With WC, we obtain for Zr2TaNb2Fe (C2/m) (remark: doubtful: it includes the strain energy of another functional's geometry) an enthalpy of mixing ΔH_mix from the R-3m end members Zr₂Nb₃Fe and Zr₂Ta₃Fe of 0.166 meV per atom.